Simulation summary

- In-Ga-Zn oxide (amorphous, 1:2:1 metal atomic ratio), O atom (of a hydroxyl; neighbours Zn at 1.94 Å (which has 4 O), Ga at 1.96 Å (5 O), Zn at 2.23 Å (5 O); H at 0.978 Å; 0.98 Å from the defect) at interstitial H (charge +1; as a hydroxyl; nearest metals Ga at 2.3 Å, Zn at 2.4 Å, Ga at 2.5 Å, Zn at 2.7 Å and Ga at 2.9 Å), broadened by 1 eV, energy scale aligned to the experimental peak of ZnO: r2SCAN with a full core hole (remark: such values missed their lab check; a learned potential made the glass) photon energy at which the O K-edge absorption cross section first reaches 0.25 Mb 534.27 eV, O K-edge XAS centroid (528–548 eV) 539.58 eV, E_peak (O K-edge XAS, peak 1 of 3) 536.0 eV, photon energy of O K-edge absorption peak 2 of 3 538.1 eV, O K-edge XAS peak energy E_peak (3rd of 3) 544.3 eV
- monoclinic ZrO2 in P21/c, Rh on Zr's site: DD-RSH-CAM (remark: less sure for a partly filled d or f shell; an unsure finite-size correction; the carriers may be the host's own; a charge may not be stable) ε(5+/3+) − Ev 0.85 eV, Ec − ε(5+/3+) 5.44 eV
- NiSi2 in Fm-3m, B on Si's site: r2SCAN (remark: the real crystal may never be dilute in its defects) relaxation volume V_rel calculated with a supercell of 192 lattice sites -8.9 Å³, minimum interatomic distance between the defect atom and Ni 2.27 Å, Q_Bader(B), defect atom -0.14 e
- Si2N2O in Cmc21, vacancy of Si next to interstitial H, charge -2, spin 1/2, about C1 symmetry, nucleus: N with 2 Si at 1.62 to 1.63 Å, 3.09 Å from the atom with the most spin: HSE06 spin-up minus spin-down p occupation in the atom's PAW sphere 0.028 electrons
- ferroelectric orthorhombic hafnia, O vacancy (VO), at the O site with 4 Hf neighbors (average distance 2.18 Å), spin moment 0 μB in the +2 charge state and 1 μB in the +1 charge state, with the +1 charge state in a metastable structure: DD-r2SCAN (remark: such barriers missed their lab check, and real ones can be far lower) Marcus electron-capture barrier, q = +2 0.26 eV, ΔEb for hole capture, q = +1 (classical, from potential energy curves along the configuration coordinate) 1.90 eV, Marcus barrier for hole capture in charge state +1 1.20 eV
- Ti at the Rh/α-Al2O3 coincidence phase boundary, (111) plane of Rh against the Al-terminated (0001) plane of α-Al2O3, one solute atom per 0.75 nm², with Al2O3 strained -2.2% and -2.2% to fit a 3:1 surface-cell match at 30° rotation: PBEsol (remark: the same calculation in r2SCAN missed its lab check; an idealized interface, with no sites tried inside the Al2O3; the cell's two interfaces act on each other across the thin layer) Rice-Wang change in work of separation per solute atom, solute on the Rh fracture surface (negative if embrittling) -0.04 eV
- gaseous RuH(PF3), name: hydrido(trifluorophosphine)ruthenium: ωB97M-V//ωB97X-D3(BJ) (remark: spin-contaminated) anion energy change on optimisation from the neutral molecule's geometry -0.53 eV
- the aqueous cleavage of the B-O bond of B(OH)2-OPO(OH)2 (a cluster model of borophosphosilicate glass) by OH⁻, 3 further explicit waters, etchant at 1 mol/L, associative path: LC-ωPBE-D3(BJ)/SMD//B3LYP-D4 (remark: this method missed its lab check; in ωB97M-V/SMD it lies below a neighboring minimum, so is no barrier from that side) Gibbs free energy change from the isolated reactants to the second transition state (hydrogen transfer) at 25 °C -76.3 kJ/mol